DFT results

optB86b-vdW gives monoclinic ordered Sc0.25In0.25Al0.5N (P2/m) ((001) biaxial strain, ε = +2%) an energy relative to the unstrained structure of 12.13 meV per atom and a mean in-plane stress σ∥ (positive = tensile) of 9.585 GPa.

r²SCAN+D3(BJ) gives argutite (GeO2) ([001]–[110] shear strain: +1.5%) an energy relative to the unstrained structure of 1.048 meV per atom and a shear stress σs of 2.423 GPa.

HSE06 predicts that tetragonal AsBaHHg (P4/nmm) ((001) biaxial strain, ε = -1%) (remark: doubtful: it relaxed to a cell whose proportions differ from the given one's by over 8%) has an energy relative to the unstrained structure of 0.942 meV per atom and a mean in-plane stress σ∥ (positive = tensile) of -0.701 GPa.

rVV10 gives monoclinic ordered Sr0.5Ca0.5Bi2O4 (Cm) ((100) biaxial strain, ε = +2.4%) an energy relative to the unstrained structure of 5.279 meV per atom and a mean in-plane stress σ∥ (positive = tensile) of 1.947 GPa.

MACE-MPA-0 (machine-learned potential) gives rhombohedral ordered Sn0.6Si0.3Ge0.1 (R3m) (uniaxial strain ε = +0.5% along [11-20]) an energy relative to the unstrained structure of 0.108 meV per atom and a longitudinal stress in uniaxial tension (+) or compression (−) of 0.239 GPa.

PET-OMat-S (machine-learned potential) gives trigonal ordered Mg0.5Zn0.5O (P3m1) (biaxially strained by +2% in the (0001) plane, cell otherwise fixed) an energy relative to the unstrained structure of 8.506 meV per atom and a mean in-plane stress σ∥ (positive = tensile) of 5.312 GPa.

PBEsol predicts that 4H-CSi ((0001) biaxial strain, ε = -2.4%) has an energy relative to the unstrained structure of 23.90 meV per atom and a mean in-plane stress σ∥ (positive = tensile) of -15.85 GPa.

MACE-MPA-0+D3(BJ) (machine-learned potential) predicts that InSbSe3 (Cmc21) (-3% uniaxial strain along [100]) has an energy relative to the unstrained structure of 4.392 meV per atom and a longitudinal stress in uniaxial tension (+) or compression (−) of -1.834 GPa.

PBEsol gives monoclinic ordered In0.5Al0.25Ga0.25P0.5Sb0.5 (Cm) ((010) biaxial strain, ε = -2.4%) an energy relative to the unstrained structure of 11.71 meV per atom and a mean in-plane stress σ∥ (positive = tensile) of -2.943 GPa.

GFN1-xTB (tight binding) predicts that wurtzite AlP (P6_3mc) ((0001) biaxial strain, ε = -1.6%) has an energy relative to the unstrained structure of 5.540 meV per atom and a mean in-plane stress σ∥ (positive = tensile) of -2.664 GPa.

CHGNet 0.3.0 (machine-learned potential) gives delafossite CoO2Pt ([0001]–[11-20] shear strain: +1.5%) an energy relative to the unstrained structure of 0.260 meV per atom and a shear stress σs of 0.520 GPa.

optPBE-vdW predicts that zinc-blende BP (under uniaxial strain of +2% in the [110] direction, other dimensions fixed) has an energy relative to the unstrained structure of 5.375 meV per atom and a longitudinal stress in uniaxial tension (+) or compression (−) of 7.235 GPa.

PET-MAD-S 1.6 (machine-learned potential) gives LaCoPoO6 (P312) (+4.5% biaxial strain in the (0001) plane) an energy relative to the unstrained structure of 42.94 meV per atom and a mean in-plane stress σ∥ (positive = tensile) of 10.63 GPa.

r2SCAN gives delafossite AlCuO2 (R-3m) ((10-10) biaxial strain, ε = +1%) an energy relative to the unstrained structure of 3.021 meV per atom and a mean in-plane stress σ∥ (positive = tensile) of 4.799 GPa.

r2SCAN gives β-N4Si3 (P6_3/m) ([0001]–[11-20] shear strain: +3.38%) an energy relative to the unstrained structure of 4.052 meV per atom and a shear stress σs of 3.692 GPa.

N12 gives rhombohedral ordered Cd0.4Zn0.6S0.4Te0.6 (R3m) ((0001) biaxial strain, ε = +0.8%) an energy relative to the unstrained structure of 0.664 meV per atom and a mean in-plane stress σ∥ (positive = tensile) of 0.733 GPa.

r2SCAN gives β-cristobalite O2Si (I-42d) ((110) biaxial strain, ε = +3%) an energy relative to the unstrained structure of 7.448 meV per atom and a mean in-plane stress σ∥ (positive = tensile) of 2.588 GPa.

HSE06 predicts that trigonal MoV5 (P-3m1) ((0001) biaxial strain, ε = +2.4%) (remark: doubtful) has an energy relative to the unstrained structure of 12.72 meV per atom.

PET-OMAD-S (machine-learned potential) gives MgZn2S2Te (Imm2) (-1.6% uniaxial strain along [100]) an energy relative to the unstrained structure of 1.383 meV per atom and a longitudinal stress in uniaxial tension (+) or compression (−) of -1.209 GPa.

N12 predicts that rhombohedral ordered CdSe0.6Te0.4 (R3m) (uniaxial strain ε = +0.75% along [0001]) has an energy relative to the unstrained structure of 0.222 meV per atom and a longitudinal stress in uniaxial tension (+) or compression (−) of 0.430 GPa.

MEAM (force field) gives orthorhombic MoPt3 (Pmmn) ((100) biaxial strain, ε = +1.6%) an energy relative to the unstrained structure of 7.917 meV per atom and a mean in-plane stress σ∥ (positive = tensile) of 5.022 GPa.

TM gives zinc-blende BeTe ((111) biaxial strain, ε = +1.5%) an energy relative to the unstrained structure of 4.353 meV per atom and a mean in-plane stress σ∥ (positive = tensile) of 2.071 GPa.

optB88-vdW gives trigonal AuInNiSn (P3m1) ((11-20) biaxial strain, ε = +0.75%) (remark: doubtful) an energy relative to the unstrained structure of 0.767 meV per atom.

SevenNet-0 (machine-learned potential) gives rhombohedral CdIn2O6Zn2 (R3m) ((11-20) biaxial strain, ε = -1.5%) an energy relative to the unstrained structure of 3.027 meV per atom and a mean in-plane stress σ∥ (positive = tensile) of -2.280 GPa.